Formula	Space group	Case	Theory	Remark	Substitution energy [eV]
Fe2AgS3	Cmce	Cd dopant on an Ag site, substituted fraction x = 1/4	r²SCAN	-	-0.46
Cu6Zn3Sn3S8Se4	Cm	Ga substituting for Zn (site 1 of 3), 1 in 6	optB88-vdW	doubtful: it includes the strain energy of another functional's geometry	0.44
NbAu2	P6/mmm	Ge dopant on a Nb site, substituted fraction x = 1/9	r²SCAN	doubtful	1.61
Sc4C3	I-43d	Ti dopant on a Sc site, substituted fraction x = 1/32	rev-vdW-DF2	doubtful: it includes the strain energy of another functional's geometry	0.38
BaPd2PSb	Fmmm	S dopant on a P site, substituted fraction x = 1/6	LDA	doubtful: it includes the strain energy of another functional's geometry	-0.83
ordered Ge3.5Si3.5C	P1	O dopant on a C site (next to 4 Si), substituted fraction x = 1/4	BEEF-vdW	doubtful: it includes the strain energy of another functional's geometry	-3.49
LiSrP	P-6m2	La substituting for Sr, 1 in 8	PBEsol+D3(BJ)	doubtful: it includes the strain energy of another functional's geometry	-0.07
germanium diselenide	Fdd2	W dopant on a Ge site (site 1 of 2), substituted fraction x = 1/12	LDA	doubtful: it includes the strain energy of another functional's geometry	1.28
MgY2Al	P4/mmm	Zn substituting for Al, 1 in 8	PBEsol	-	0.41
Ir3Ga2Al	P4/mmm	Si dopant on a Ga site, substituted fraction x = 1/8	r²SCAN	-	0.20
LiZrRhSn	F-43m	Co dopant on a Rh site, substituted fraction x = 1/8	SevenNet-0 (machine-learned potential)	-	0.92
Hf6NO	P-31c	S dopant on a N site, substituted fraction x = 1/4	r²SCAN	doubtful	1.65
Fe2Zr3Si4	C2/m	Hf dopant on a Zr site (13-fold site), substituted fraction x = 1/9	r²SCAN+rVV10	-	0.08
MoIrSi	Pnma	As dopant on a Si site, substituted fraction x = 1/8	MACE-MPA-0 (machine-learned potential)	-	1.13
zirconium orthosilicate	I4_1/amd	C dopant on an O site, substituted fraction x = 1/24	HSE06	-	8.85
Nb5Sn	C2/m	Al dopant on a Sn site, substituted fraction x = 1/4	HSE06	-	0.10